{"compound": "α-cristobalite SiO2(101) with a single-silanol density of 4.9 nm⁻²", "system": "reaction O-Si(SiCl3)Cl2* + iPrOH → O-Si(SiCl3)Cl(OiPr)* + HCl (co-reactant's ligand exchange; following O-H* + Si2Cl6 → O-Si(SiCl3)Cl2* + HCl; the grafted Si is bonded to one O of the surface; SiCl3 = trichlorosilyl), simulation box cross-sectional area: 1.63 nm2", "method": "transition-state theory on HSE06-D3(BJ)//r2SCAN+rVV10 with a ωB97M-V cluster correction", "remark": "r2SCAN+rVV10 missed its lab check on barriers; a higher saddle may lie on the way", "log10 of the rate of crossing the barrier in s⁻¹ (from the gas at 1 Torr, per free site, 100 °C)": 1.8, "log10 of the rate of crossing the barrier in s⁻¹ (from the gas at 1 Torr, per free site, 200 °C)": 1.2, "log10 of the rate of crossing the barrier in s⁻¹ (from the gas at 1 Torr, per free site, 300 °C)": 0.8, "log10 of the rate of crossing the barrier in s⁻¹ (from the gas at 1 Torr, per free site, 400 °C)": 0.6, "log10 of the rate constant of crossing the barrier in s⁻¹ (from the adsorbed state, 100 °C)": 3.3, "log10 of the rate constant of crossing the barrier in s⁻¹ (from the adsorbed state, 200 °C)": 5.0}